DFT results

SiO2 film on (1-100)-oriented 4H-SiC, C atom (bonded to 1 C at 1.49 Å and 3 Si at 1.95 to 2.00 Å; bonded to the added C; 1.1 Å into the 4H-SiC from the interface) at interstitial C (charge +2; 0.9 Å into the 4H-SiC from the interface) in a stack / HSE06 ΔSCF (remark: atoms' shifts narrowly missed their lab check; one small model of the interface; includes a wider rearrangement of the stack; atoms move off their sites) / core-level C 1s binding-energy shift (relative to the same atom without the defect): 2.27 eV
fluorinated monoclinic HfO2(-111) surface (18.3 F/nm²), C atom (bonded to H, O and 2 C) of intact adsorbed AlMe2(OiPr), adsorbate coverage of 0.76 per nm² / PBEsol ΔSCF on r2SCAN+rVV10 geometries (remark: not checked against measurements; the surface is metastable, as it has a lower form; a bond of the surface opens) / core-level C 1s binding-energy shift (relative to C bonded to H, O and 2 C in gaseous AlMe2(OiPr)): 1.80 eV
Rh(111) (clean surface), C atom (bonded to 3 H and Si; one of 2 alike) of intact adsorbed SiMe2Cl2, adsorbate coverage of 1.01 per nm² / PBEsol ΔSCF on r2SCAN+rVV10 geometries (remark: not checked against measurements; at best metastable, as a reacted form is lower; the hole is probably overscreened in this small cell) / core-level C 1s binding-energy shift (relative to C bonded to 3 H and Si in gaseous SiMe2Cl2, after adding the adsorbate-free surface's work function): -0.82 eV
Ge(100)-p(2×2) (clean, buckled dimers), C atom (in C4H10Al; bonded to 3 H and C; one of 2 alike) of reacted AlEt3 (split into C4H10Al (on Ge) and C2H5 (on Ge)), adsorbate coverage of 0.78 per nm² / PBEsol ΔSCF on r2SCAN+rVV10 geometries (remark: not checked against measurements; other products may be lower) / core-level C 1s binding-energy shift (relative to C bonded to 3 H and C in gaseous AlEt3): -1.09 eV